First-principles data

hydroxylated (101) face of α-cristobalite (SiO2) bearing 4.9 Q³ silanols per nm², etch step (*O)3Si(OCH3) + HF(g) + H2O(g) → (*O)3SiF + CH3OH(g) + H2O(g) (HF replacing OCH3, with H2O as the proton's relay), 1.63 nm² slab model
functional: r²SCAN+rVV10
newly formed Si–F bond distance in the product state: 1.57 Å